First-principles data

CHCHCO adsorbed on Rh(211) / rev-vdW-DF2 (remark: this method missed its lab check) / formation energy relative to CH4(g), H2O(g) and H2(g) 2.95 eV
cyclo[C(CH2CH3)(SiCl3)CHCHCHCH] adsorbed on Ru/Si-terminated CsCl-type RuSi(110) / detailed balance with unit sticking on r2SCAN+rVV10//rev-vdW-DF2 (remark: the same calculation in rev-vdW-DF2 missed its lab check on binding energies) / log10 of the thermal desorption rate constant k_des in s⁻¹ at 200 °C 8.3 / log10 of the thermal desorption rate constant k_des in s⁻¹ at 300 °C 10.2 / log10 of the thermal desorption rate constant k_des in s⁻¹ at 400 °C 11.5
amorphous Si3N4, surface groups: 4.3 NH2/nm² + 4.3 NH/nm², reaction N-[C4H8O]* + HfCp2Me2 → N-Hf(C5H5)2Me* + [C4H8O]Me* (HfCp2Me2 = bis(cyclopentadienyl)dimethylhafnium) at a full inhibitor layer of butanal (bound by butanal → C4H8O*; 0.9 per nm²), 1.16 nm² cell, gas at 10 Pa / transition-state theory on HSE06-D3(BJ)//r2SCAN+rVV10 (remark: not checked against measurements; a structure isn't fully relaxed; from a constrained structure, not a true saddle; its edge-sharing tetrahedra may be unusually reactive; one patch of a glass that a learned potential made; the slab has a lower form; with estimated vibrations) / log k (base 10, k in s⁻¹) for the surface reaction from the adsorbed state at 250 °C -34.3
vacuum-separated HfO2 (101) slab containing 3 cation planes and constructed from the tetragonal structure (space group P42/nmc), indexed on a 3.6 × 3.6 × 5.2 Å cell, in-plane lattice relaxed, with areas as cut, bare / r2SCAN+rVV10 (remark: not checked against measurements; the film left that phase as it relaxed, and what it became depends on the search; the k-mesh can miss a band edge) / IP (average of both sides) 7.65 eV / mean of the top- and bottom-surface EAs 2.82 eV / computed band gap Eg (counting any surface states) 4.8 eV